With MACE-MPA-0 (machine-learned potential), we obtain for Sb substituting for Ti in HfTiS2Se2 [P2/m] (1 in 4) (remark: doubtful: it includes the strain energy of another functional's geometry) a substitutional energy of 3.52 eV.
With DSH, we obtain for a neutral oxygen vacancy (site 8 of 8) in SrUSe2O8 [P-1] (supercell of 24 atoms) (remark: doubtful) a computed largest energy gap near the Fermi level of 3.608 eV.